Simulation summary

Within DFT (r2SCAN), Zn2VN3 (Cmc21) is found to have a spontaneous electric polarisation (P_s) of 123 μC cm⁻², a barrier height for polarisation switching, upper bound of 147 meV atom⁻¹, an upper limit on the depth of the polar energy well of 147 meV atom⁻¹, an upper limit on the intrinsic ferroelectric switching field E_sw of 29.2 MV/cm and an excess energy of the non-polar reference phase over the polar crystal of 147 meV atom⁻¹. rock salt PbTe was studied in r²SCAN+rVV10, where its spontaneous electric polarisation (P_s) equals 0.0 μC cm⁻². CaFe2F10 (Pc) was studied in r²SCAN+U, where its spontaneous electric polarisation (P_s) equals 2.4 μC cm⁻² and its barrier height for polarisation switching, upper bound equals 28.4 meV atom⁻¹. Within DFT (r2SCAN), orthorhombic Ag2O4S is found to have a spontaneous electric polarisation (P_s) of 0.0 μC cm⁻². Within r²SCAN+rVV10, NbOBr2 (C2) is found to have a spontaneous electric polarisation (P_s) of 20.5 μC cm⁻², a barrier height for polarisation switching, upper bound of 2.1 meV atom⁻¹, an upper limit on the depth of the polar energy well of 2.1 meV atom⁻¹, an upper limit on the intrinsic ferroelectric switching field E_sw of 1.1 MV/cm and an excess energy of the non-polar reference phase over the polar crystal of 2.1 meV atom⁻¹. CaMg2WN4 (Pmn21) was studied in DFT (r2SCAN), where its spontaneous electric polarisation (P_s) equals 101 μC cm⁻², its barrier height for polarisation switching, upper bound equals 123 meV atom⁻¹, its upper limit on the depth of the polar energy well equals 123 meV atom⁻¹, its upper limit on the intrinsic ferroelectric switching field E_sw equals 31.8 MV/cm and its excess energy of the non-polar reference phase over the polar crystal equals 123 meV atom⁻¹. AlIn2MoO6 (R3, rhombohedral) was studied in r²SCAN+U, where its spontaneous electric polarisation (P_s) equals 75.1 μC cm⁻², its barrier height for polarisation switching, upper bound equals 61.3 meV atom⁻¹, its upper limit on the depth of the polar energy well equals 35.4 meV atom⁻¹, its upper limit on the intrinsic ferroelectric switching field E_sw equals 34.9 MV/cm and its excess energy of the non-polar reference phase over the polar crystal equals 35.4 meV atom⁻¹. Within r²SCAN+rVV10, AlBa2S5Sc (Cmc21, orthorhombic) is found to have a spontaneous electric polarisation (P_s) of 31.3 μC cm⁻², a barrier height for polarisation switching, upper bound of 178 meV atom⁻¹, an upper limit on the depth of the polar energy well of 170 meV atom⁻¹, an upper limit on the intrinsic ferroelectric switching field E_sw of 91.0 MV/cm and an excess energy of the non-polar reference phase over the polar crystal of 170 meV atom⁻¹. Within DFT (r2SCAN), CaO10P2Ti2 (Fdd2, orthorhombic) is found to have a spontaneous electric polarisation (P_s) of 13.7 μC cm⁻², a barrier height for polarisation switching, upper bound of 4.3 meV atom⁻¹, an upper limit on the depth of the polar energy well of 4.3 meV atom⁻¹, an upper limit on the intrinsic ferroelectric switching field E_sw of 6.9 MV/cm and an excess energy of the non-polar reference phase over the polar crystal of 4.3 meV atom⁻¹. AgBiCa2S4 (Fmm2, orthorhombic) was studied in DFT (r2SCAN), where its spontaneous electric polarisation (P_s) equals 19.5 μC cm⁻², its barrier height for polarisation switching, upper bound equals 4.7 meV atom⁻¹, its upper limit on the depth of the polar energy well equals 4.7 meV atom⁻¹, its upper limit on the intrinsic ferroelectric switching field E_sw equals 2.7 MV/cm and its excess energy of the non-polar reference phase over the polar crystal equals 4.7 meV atom⁻¹. CaO2Zn (Pna21, orthorhombic) was studied in DFT (r2SCAN), where its spontaneous electric polarisation (P_s) equals 51.4 μC cm⁻², its barrier height for polarisation switching, upper bound equals 20.3 meV atom⁻¹, its upper limit on the depth of the polar energy well equals -6.9 meV atom⁻¹, its upper limit on the intrinsic ferroelectric switching field E_sw equals 7.1 MV/cm and its excess energy of the non-polar reference phase over the polar crystal equals 20.3 meV atom⁻¹. Sr2FeInO5 (Cmc21) was studied in r²SCAN+U, where its spontaneous electric polarisation (P_s) equals 42.0 μC cm⁻², its barrier height for polarisation switching, upper bound equals 85.1 meV atom⁻¹, its upper limit on the depth of the polar energy well equals 85.1 meV atom⁻¹, its upper limit on the intrinsic ferroelectric switching field E_sw equals 39.3 MV/cm and its excess energy of the non-polar reference phase over the polar crystal equals 85.1 meV atom⁻¹. CrS4Y2 (Pca21, orthorhombic) was studied in DFT (r2SCAN), where its spontaneous electric polarisation (P_s) equals 8.7 μC cm⁻², its barrier height for polarisation switching, upper bound equals 2.4 meV atom⁻¹, its upper limit on the depth of the polar energy well equals 0.7 meV atom⁻¹, its upper limit on the intrinsic ferroelectric switching field E_sw equals 7.8 MV/cm and its excess energy of the non-polar reference phase over the polar crystal equals 0.7 meV atom⁻¹. Within r²SCAN+U, In2MnO6Zn (R3, rhombohedral) is found to have a spontaneous electric polarisation (P_s) of 85.5 μC cm⁻², a barrier height for polarisation switching, upper bound of 82.4 meV atom⁻¹, an upper limit on the depth of the polar energy well of 54.9 meV atom⁻¹, an upper limit on the intrinsic ferroelectric switching field E_sw of 49.5 MV/cm and an excess energy of the non-polar reference phase over the polar crystal of 54.9 meV atom⁻¹. Within DFT (r2SCAN), Ca2WO5 (C2) is found to have a spontaneous electric polarisation (P_s) of 33.4 μC cm⁻², a barrier height for polarisation switching, upper bound of 29.2 meV atom⁻¹, an upper limit on the depth of the polar energy well of 29.2 meV atom⁻¹, an upper limit on the intrinsic ferroelectric switching field E_sw of 15.0 MV/cm and an excess energy of the non-polar reference phase over the polar crystal of 29.2 meV atom⁻¹. CaO6Sc2V (P1, triclinic) was studied in r²SCAN+U, where its spontaneous electric polarisation (P_s) equals 102 μC cm⁻² and its barrier height for polarisation switching, upper bound equals 202 meV atom⁻¹. Within r²SCAN+U, Ba2Fe2O5 (Imma) is found to have a spontaneous electric polarisation (P_s) of 0.0 μC cm⁻². AgGaLa2S5 (Cmc21, orthorhombic) was studied in DFT (r2SCAN), where its spontaneous electric polarisation (P_s) equals 41.8 μC cm⁻², its barrier height for polarisation switching, upper bound equals 66.9 meV atom⁻¹, its upper limit on the depth of the polar energy well equals 18.9 meV atom⁻¹, its upper limit on the intrinsic ferroelectric switching field E_sw equals 38.8 MV/cm and its excess energy of the non-polar reference phase over the polar crystal equals 18.9 meV atom⁻¹. α-N5P3 (C2/c, monoclinic) was studied in DFT (r2SCAN), where its spontaneous electric polarisation (P_s) equals 0.0 μC cm⁻². Within DFT (r2SCAN), AlMgNO (Pca21, orthorhombic) is found to have a spontaneous electric polarisation (P_s) of 108 μC cm⁻², a barrier height for polarisation switching, upper bound of 72.1 meV atom⁻¹, an upper limit on the depth of the polar energy well of 50.0 meV atom⁻¹, an upper limit on the intrinsic ferroelectric switching field E_sw of 31.0 MV/cm and an excess energy of the non-polar reference phase over the polar crystal of 51.1 meV atom⁻¹. SrLaInO4 (Pca21) was studied in DFT (r2SCAN), where its spontaneous electric polarisation (P_s) equals 3.5 μC cm⁻², its barrier height for polarisation switching, upper bound equals 46.6 meV atom⁻¹, its upper limit on the depth of the polar energy well equals 46.6 meV atom⁻¹, its upper limit on the intrinsic ferroelectric switching field E_sw equals 207 MV/cm and its excess energy of the non-polar reference phase over the polar crystal equals 46.6 meV atom⁻¹. Within DFT (r2SCAN), wurtzite BeSe (P63mc) is found to have a spontaneous electric polarisation (P_s) of 69.8 μC cm⁻², a barrier height for polarisation switching, upper bound of 204 meV atom⁻¹, an upper limit on the depth of the polar energy well of 204 meV atom⁻¹, an upper limit on the intrinsic ferroelectric switching field E_sw of 51.0 MV/cm and an excess energy of the non-polar reference phase over the polar crystal of 204 meV atom⁻¹. Within DFT (r2SCAN), LuO9P3 (Cc, monoclinic) is found to have a spontaneous electric polarisation (P_s) of 1.6 μC cm⁻², a barrier height for polarisation switching, upper bound of 6.6 meV atom⁻¹, an upper limit on the depth of the polar energy well of 6.6 meV atom⁻¹, an upper limit on the intrinsic ferroelectric switching field E_sw of 71.1 MV/cm and an excess energy of the non-polar reference phase over the polar crystal of 6.6 meV atom⁻¹. OZn (P3m1, trigonal) was studied in DFT (r2SCAN), where its spontaneous electric polarisation (P_s) equals 87.6 μC cm⁻², its barrier height for polarisation switching, upper bound equals 160 meV atom⁻¹, its upper limit on the depth of the polar energy well equals 125 meV atom⁻¹, its upper limit on the intrinsic ferroelectric switching field E_sw equals 98.8 MV/cm and its excess energy of the non-polar reference phase over the polar crystal equals 125 meV atom⁻¹. Within r²SCAN+U, BaTi8O16 (C2/c) is found to have a spontaneous electric polarisation (P_s) of 0.0 μC cm⁻². CrIn2MnO6 (P1, triclinic) was studied in r²SCAN+U, where its spontaneous electric polarisation (P_s) equals 77.1 μC cm⁻² and its barrier height for polarisation switching, upper bound equals 65.1 meV atom⁻¹. O15Pb5Ti2Zr3 (Cmm2, orthorhombic) was studied in DFT (r2SCAN), where its spontaneous electric polarisation (P_s) equals 86.6 μC cm⁻², its barrier height for polarisation switching, upper bound equals 39.8 meV atom⁻¹, its upper limit on the depth of the polar energy well equals 39.8 meV atom⁻¹, its upper limit on the intrinsic ferroelectric switching field E_sw equals 8.2 MV/cm and its excess energy of the non-polar reference phase over the polar crystal equals 39.8 meV atom⁻¹. In the lab, PbZr0.6Ti0.4O3 (alloy, perovskite) shows a spontaneous polarisation of 26.1 μC/cm² (saturation polarisation, sputtered film). Within r²SCAN+U, Mg2CoWO6 (R3) is found to have a spontaneous electric polarisation (P_s) of 83.0 μC cm⁻² and a barrier height for polarisation switching, upper bound of 72.7 meV atom⁻¹. Within DFT (r2SCAN), GaNOZn (Pca21, orthorhombic) is found to have a spontaneous electric polarisation (P_s) of 109 μC cm⁻², a barrier height for polarisation switching, upper bound of 167 meV atom⁻¹, an upper limit on the depth of the polar energy well of 167 meV atom⁻¹, an upper limit on the intrinsic ferroelectric switching field E_sw of 36.7 MV/cm and an excess energy of the non-polar reference phase over the polar crystal of 167 meV atom⁻¹. Within r²SCAN+U, O6V2Zr (Cm, monoclinic) is found to have a spontaneous electric polarisation (P_s) of 18.6 μC cm⁻² and a barrier height for polarisation switching, upper bound of 0.8 meV atom⁻¹. CdMgSe2 (Pmc21, orthorhombic) was studied in r²SCAN+rVV10, where its spontaneous electric polarisation (P_s) equals 50.1 μC cm⁻², its barrier height for polarisation switching, upper bound equals 75.1 meV atom⁻¹, its upper limit on the depth of the polar energy well equals 75.1 meV atom⁻¹, its upper limit on the intrinsic ferroelectric switching field E_sw equals 24.6 MV/cm and its excess energy of the non-polar reference phase over the polar crystal equals 75.1 meV atom⁻¹. Within DFT (r2SCAN), Sr7Ir4O15 (P21) is found to have a spontaneous electric polarisation (P_s) of 1.2 μC cm⁻², a barrier height for polarisation switching, upper bound of 4.4 meV atom⁻¹, an upper limit on the depth of the polar energy well of 4.4 meV atom⁻¹, an upper limit on the intrinsic ferroelectric switching field E_sw of 65.7 MV/cm and an excess energy of the non-polar reference phase over the polar crystal of 4.4 meV atom⁻¹.